Simulation summary

The recoil ejection of Mo from the surface of pristine Mo(100) after an uptake of 5.1 F atoms nm⁻² (kick along the outward normal to the Mo atom, which has 9 Mo-Mo and 1 Mo-F bonds to the surface and lies 1.48 Å below the highest atom, 0.79 nm² cell at 0 K, one trajectory after a recoil of 7.082 eV) was studied in r²SCAN molecular dynamics, where its potential energy change at 178.55 fs equals 6.16 eV and its potential energy change at 230.73 fs equals 6.05 eV.